{"formula": "N-doped 2H-MoS2 (P63/mmc) with 1.56% of S sites substituted (5.8×10²⁰ cm⁻³)", "case": "bulk layered structure, periodically repeated neutral impurities, r2SCAN+rVV10 lattice of the pure host, spin-orbit coupling not included", "xc": "LAK on r²SCAN+rVV10 geometries", "remark": "the same calculation in HSE06 missed its lab check; the mass is rough, as the band is strongly mixed", "hole optical effective mass [m₀]": 1.01, "unscreened plasma frequency [eV]": 0.887}
{"formula": "MgZn7Se8", "sg": "F-43m", "case": "Gd on Zn's site, an ordered alloy, on the 4b site with 4 Se neighbours at a mean 2.47 Å", "xc": "r2SCAN", "QTAIM charge of the Gd atom with the defect in the +1 charge state [e]": 1.85}
{"formula": "otherwise H-passivated Ge(110) surface", "case": "reaction F* + H* → HF(g) (recombinative desorption) at two top atoms that face each other across a trough (Ge-F and Sn-H), A = 1.36 nm² per surface cell", "xc": "HSE06-D3(BJ)//r²SCAN+rVV10", "remark": "r2SCAN+rVV10 missed its lab check on barriers", "activation barrier [eV]": 1.24, "energy barrier of the reverse surface reaction, from adsorbed products [eV]": 0.09, "overall reaction barrier, maximum energy rise from any state to a subsequent state, including product desorption [eV]": 1.69}
{"formula": "fluorinated α-Al2O3(0001), with 15.3 F per nm²", "case": "ligand transfer F* + SiCl(CH3)3 → Cl* + SiF(CH3)3, which hands Cl to a top Al atom (originally bonded to 3 O and 3 F), 1.37 nm² cell", "xc": "r²SCAN+rVV10", "remark": "this method missed its lab check on barriers; a lower path may exist; a surface atom is also pulled from its site", "activation energy from the adsorbed state [eV]": 2.80, "transition state energy with respect to the separated reactants [eV]": 2.48, "reverse barrier from an intermediate [eV]": 2.70, "overall activation energy with desorption included, taken as the largest climb from any state to a later one [eV]": 2.80}
{"formula": "GeSe2 (amorphous)", "case": "reaction Ge-Se + H2S → Ge-SH + H-Se of one molecule with one Ge-Se bond, site selected for a low-lying product state, Ge–Se distance 2.38 Å, first shell of 4 Se for the attacked Ge and 2 Ge for the leaving Se, Ge–Se–Ge = 81°", "xc": "r²SCAN+rVV10", "remark": "barely checked against measurements; a learned potential made the glass; probably about 0.2 eV too low, to judge by coupled cluster on molecules", "relative TS energy ΔE_TS (w.r.t. the gas-phase reactant and guest-free glass) [eV]": 0.84, "barrier to reaction from the molecule's energetically most favourable state beside the bond [eV]": 1.26}
{"formula": "reaction ScI3* + Al* → ScI2* + AlI* on Al/Sc-terminated Al3Sc(111) precovered with 16.4 Al per nm²", "case": "in-plane cell area 1.16 nm²", "xc": "rev-vdW-DF2", "remark": "the surface itself rearranges", "TS Sc···I distance (bond cleavage) [Å]": 4.45, "length of the forming I-Al bond in the transition state [Å]": 3.22, "magnitude of the imaginary frequency at the transition state in the rigid-slab approximation [cm-1]": 36, "net Bader charge on the adsorbate in the activated complex [e]": -0.42, "change in forward activation energy on including zero-point energy [eV]": 0.00}
{"formula": "a-In-Ga-O (cation ratio In:Ga = 2:1)", "case": "O atom (bonded to 3 In and 1 Ga; 3.64 Å from the defect) at an O vacancy (charge +2; the missing O was bonded to 4 In; nearest metals In at 2.2 Å, In at 2.3 Å, In at 2.3 Å, In at 2.5 Å and In at 3.6 Å)", "xc": "LAK on r²SCAN geometries", "remark": "such values missed their lab check; a learned potential made the glass", "¹⁷O C_Q [MHz]": 1.80}
{"formula": "perovskite SrTiO3 with 1 Na for Sr and 1 Nb for Ti in 8 formula units", "case": "one quasi-random cell, stress-free, space group Cm", "xc": "r²SCAN+rVV10", "remark": "not checked against measurements", "O weight at the valence band maximum (VBM)": 0.98, "titanium character of the conduction-band-edge states": 0.74, "niobium character of the conduction-band-edge states": 0.18, "oxygen character of the conduction-band-edge states": 0.06}
{"formula": "O interstitial at SiO2/4H-SiC interfaces on the two polar faces", "case": "0.4 Å into the amorphous SiO2 from interface 2, the C face, (000-1), of 4H-SiC against SiO2, bonded to 1 C + 1 Si at charge +1, bonded to 3 Si at charge -2", "xc": "HSE06", "remark": "one site in one model; one charge is only metastable; this method missed its lab check; includes rebonding", "ΔQ (0/-2) [amu^½ Å]": 9.4}
{"formula": "step in which adsorbed CH3CH and adsorbed O react to give adsorbed CH2CH and adsorbed OH on Ir(100)", "xc": "harmonic transition-state theory on r²SCAN+rVV10//rev-vdW-DF2", "remark": "the same calculation in rev-vdW-DF2 missed its lab check on barriers", "log10 of the forward rate coefficient in s⁻¹ per surface site at 200 °C, for unit coverages of the reactants": 4.0, "log10 of the forward rate coefficient in s⁻¹ per surface site at 300 °C, for unit coverages of the reactants": 5.5, "log10 of the forward rate coefficient in s⁻¹ per surface site at 400 °C, for unit coverages of the reactants": 6.6, "log10 of the reverse rate constant in s⁻¹ at 300 °C, per site at unit coverages": -0.4}
{"formula": "amorphous HfO2/amorphous InGa3Zn2O8 heterostructure", "case": "O atom (bonded to 1 Ga at 1.96 Å, 1 Hf at 2.02 Å and 2 Zn at 2.11 to 2.14 Å; 5.0 Å from the defect's centre; 0.3 Å into the amorphous InGa3Zn2O8 from the interface) at an O vacancy (charge +2; 1.1 Å into the amorphous HfO2 from the interface) in a stack", "xc": "r²SCAN ΔSCF on HSE06 geometries", "remark": "atoms' shifts narrowly missed their lab check; one small model of the interface; includes a wider rearrangement of the stack", "defect-induced shift in the O 1s binding energy of the same atom [eV]": 1.54}
{"formula": "F-covered AlN(0001) (3 F per 4 topmost Al)", "case": "surface Al atom (bonded to 3 N, and to N of the adsorbate; 1.9 Å below the adsorbate-free surface's top heavy atom) beside intact adsorbed aniline, adsorbed at an areal density of 1.00/nm²", "xc": "r²SCAN+rVV10", "remark": "the slab has an unscreened polarization field; a bond of the surface opens", "min. Al-N bond distance [Å]": 1.84, "length of the longest aluminum–nitrogen bond [Å]": 1.88, "distance from surface Al to the bonded N atom of the adsorbate [Å]": 1.97}